crystal  symmetry  case  method  result
TiNb2Mo3  Cmmm  -  PET-MAD-S 1.6 (machine-learned potential)  wavenumber of the lowest-lying optical phonon at the Brillouin zone centre (negative if imaginary) 124.7 cm-1
MnNi3Te2Se2  Cmm2  -  GGA-PBEsol  unit-cell parameter a 7.634 angstrom; lattice parameter b 7.697 angstrom; lattice parameter c 5.421 angstrom; density 6.717 g cm⁻³; average nearest-neighbor distance 2.320 angstrom
Ta2Se5  Cmmm  -  r²SCAN  density of electronic states g(E) within roughly 0.2 eV on either side of the Fermi level 0.569 states/eV per atom
TiNi5Cu2  I4/mmm  (001) biaxial strain, ε = +1.6%  HSE  volume 11.4 Å^3/atom
NaBaSrO6At  F-43m  -  r²SCAN  formation enthalpy -1.91 eV/atom
InAl3BN5  R3m  -  HSE  unit-cell parameter a 3.077 angstrom; lattice parameter c 38.16 angstrom; density 4.403 g cm⁻³; average nearest-neighbor distance 1.802 angstrom
NiAl2S4  C2/m  -  r²SCAN  K0 87 GPa
SrCu3InTe4  Ama2  -  r²SCAN  electron band mass 0.49 m₀